Calculated properties

crystal & symmetry & case & method & remark & result & experiment \\
\hline
tin oxide SnO$_{2}$ & P3$_{2}$21 & (0001) face, film 6.3 angstroms in thickness & PBE+D3 & - & electron affinity χ 6.25 eV & SnO2 (P42/mnm): electron affinity 4.9 eV \\
HfZrN & Pmn21 & (100) surface, 6.6 Å film & PBE & - & density of electronic states g(E) within roughly 0.2 eV on either side of the Fermi level 0.924 states/eV per atom & - \\
indium gallium telluride InGaTe$_{5}$ & I$\bar{4}$ & (100) face, film 11.9 angstroms in thickness & HSE06@PBE & - & electron affinity χ 4.11 eV & - \\
ordered Hf$_{0.5}$Zr$_{0.5}$Nb$_{2}$CN$_{2}$ & C2/m & - & WC & doubtful: it includes the strain energy of another functional's geometry & E$_{mix}$ (ref. ZrNb$_{2}$CN$_{2}$ and HfNb$_{2}$CN$_{2}$, both Immm) 0.048 meV/atom & - \\